First-principles data

Ga2 Ni3 Sb4 (space group P-3m1, no. 164); r2SCAN+rVV10; density 7.66 g/cm³; energy above competing phases 51 meV/atom; cohesive energy 3.78 eV/atom; states at Fermi level 0.33 per eV per atom
zinc-blende GeSi; DFT-HSE06; theoretical band gap 1.08 eV; vs experimental value: Si0.5Ge0.5 (alloy, amorphous): optical gap 1.45 eV (film, hydrogenated a-Si,Ge:H, about 50 at.% Ge, glow discharge, Tauc plot)